According to PBEsol, with HSE06's band energies, columbite-type stannic oxide (carriers: electrons) has an electron mobility from full matrix elements, along the best axis of 430 cm²/(V s), a weighted electron mobility, the mobility times the density-of-states mass to the power 3/2 of 41 cm²/(V s), a momentum relaxation time of electrons of 52 fs, a size of the Seebeck coefficient with 10¹⁸ electrons per cm³, by that model of 250 μV/K, an acoustic phonons' share of the electrons' resistance, to the nearest 5% of 0.00 % and an electrons' density-of-states mass on HSE06's bands of 0.22 mₑ. According to strained cells' levels (r2SCAN, without spin-orbit coupling), K2SnSbCl in P3m1 (temperature: 300, bands: hse06, carriers: electrons, doping: 19) has an electrons' deformation potential of 4.0 eV. At the r²SCAN level, ZrOsTe in F-43m shows a volume of 21.1 Å³/atom. At the r²SCAN level, Rb6Bi2O in R-3 shows a formation energy of -0.64 eV/atom. At the DD-r2SCANH with spin-orbit coupling level, MgIr2S4 in Fd-3m shows an excess of the least direct gap over the band gap by DD-r2SCANH of 0.02 eV. At the r²SCAN level, La9ScAl4S21 in R3 shows a volume of 23.6 Å³/atom. At the AMSET without the carriers' screening of phonons (r2SCAN's bands fitted to HSE06's, with spin-orbit coupling) level, half-Heusler LuNiBi in F-43m (temperature: 300, bands: hse06, carriers: holes, doping: 19) shows a Seebeck coefficient with 10¹⁹ holes per cm³ at 300 K by AMSET of 146 μV/K, a peak power factor with holes at 300 K by AMSET of 43.5 μW/(cm K²), a peak power factor with holes at 300 K by AMSET along the best axis of 43.5 μW/(cm K²), a ratio of the best axis's peak power factor with holes at 300 K by AMSET to the worst axis's at that doping of 1.0 and a peak figure of merit with holes at 300 K for an assumed lattice of 0.49. At the r²SCAN level, the (111) face of hafnia in Pca2_1 (remark: may be polar) shows a surface energy of 1.65 J/m2. At the r²SCAN level, the (010) face of Al3SiCN3 in Pmn2_1 shows an ionization energy of 5.18 eV. According to r2SCAN+rVV10, CdSb2 in I4_122 has a formation energy of -0.04 eV/atom. According to r²SCAN, rock-salt SnAs in Fm-3m has a net magnetic moment of 0.00 μB/atom. At the a thermal average over PBEsol's bands (fitted to HSE06's, with spin-orbit coupling) level, beta-gallium(II) telluride (carriers: electrons) shows an electrons' conductivity mass on HSE06's bands of 0.280 mₑ. According to r²SCAN, YSiF in Cmcm has a volume of 16.6 Å³/atom. At the r2SCAN+U level, NiCr2O7 in P21/c shows a volume of 15.2 Å³/atom. At the r2SCAN+rVV10 level, Tl2PdAs4Se6S2 in P-1 shows a formation energy of -0.24 eV/atom. According to Boltzmann equation in r2SCAN, MgBeO2 in I-42d (temperature: 300) has a mean lattice thermal conductivity at 300 K by the Boltzmann equation in r2SCAN of 33.05 W/(m K), a lattice thermal conductivity in its worst direction at 300 K by the Boltzmann equation in r2SCAN of 30.05 W/(m K), a ratio of the best direction's lattice thermal conductivity to the worst's at 300 K by the Boltzmann equation in r2SCAN of 1.15, a mean width of the phonons, as a share of their frequency, at 300 K by the Boltzmann equation in r2SCAN of 0.60 % and a share of the lattice thermal conductivity that is tunnelling between modes at 300 K by the Boltzmann equation in r2SCAN of 1.00 %. At the r2SCAN+rVV10 level, BiSb2As in R3m shows a density of 7.42 g/cm³, an energy above competing phases of 57 meV/atom, a cohesive energy of 2.77 eV/atom and a states at Fermi level of 0.10 per eV per atom. According to GGA-PBEsol, Bi2MoO6 in Pca21 has a calculated band gap of 1.93 eV. Experiment gives it a band gap of 2.7 eV (approximate value). At the AMSET (on r2SCAN's bands) level, K3Na(TeO3)2 in P-3 shows a mobility of electrons in the photodiode of 5.1 cm²/(V s) and a mobility of holes in the photodiode of 0.3 cm²/(V s). According to r2SCAN+rVV10, IrPdPt in P4/nmm has a net magnetic moment of 0.00 μB/atom. According to r2SCAN+D4, Li2Ag4Te3 in P2_1/c has a net magnetic moment of 0.00 μB/atom. According to r2SCAN, harmonic, V3Co2PN in P4/mmm has a top of the phonon spectrum by r2SCAN of 639 cm⁻¹, a lowest phonon among the waves that double the cell (negative if imaginary) by r2SCAN of 54 cm⁻¹, a ratio of the lowest phonon gap's upper edge to its lower (1 if there is no gap) by r2SCAN of 1.52 and a harmonic heat capacity per volume at 298 K by r2SCAN of 3.2 MJ/(m³·K). According to r²SCAN, FeCo2Si6 in P-3m1 has a density of 5.01 g/cm³, an energy above competing phases of 70 meV/atom, a cohesive energy of 4.97 eV/atom and a states at Fermi level of 0.47 per eV per atom. According to Boltzmann equation in r2SCAN+rVV10, with Ba's mass set to 300, Ba4GeSb4 in P-43n (temperature: 300, mass of: Ba, mass: 300.0) has a share of the lattice thermal conductivity that is tunnelling between modes at 300 K by the Boltzmann equation in r2SCAN, with one element's mass changed of 17.71 %, a share of the heat-carrying phonons' scattering that is by four-phonon collisions at 300 K by the Boltzmann equation in r2SCAN, with one element's mass changed of 3.9 %, a free path beyond which half of the heat is carried at 300 K by the Boltzmann equation in r2SCAN, with one element's mass changed of 84.4 nm, a lattice thermal conductivity along a at 300 K by the Boltzmann equation in r2SCAN, with one element's mass changed of 1.22 W/(m K), a lattice thermal conductivity along b at 300 K by the Boltzmann equation in r2SCAN, with one element's mass changed of 1.22 W/(m K) and a lattice thermal conductivity along c at 300 K by the Boltzmann equation in r2SCAN, with one element's mass changed of 1.22 W/(m K).